CsO8S2Tl (R-3) | r2SCAN | number of 3p electrons per sulfur atom in filled states 1.2 | S 3p-band center vs. VBM (occupied states) -5.76 eV | number of 2p electrons per oxygen atom in filled states 4.9 | O 2p-band center vs. VBM (occupied states) -2.59 eV
GdCu3Mn4O12 (Im-3) | r2SCAN+U | nearest-neighbour Mn–O distance 1.92 Å | nearest-neighbour Cu–O distance 1.95 Å | nearest-neighbour Gd–O distance 2.53 Å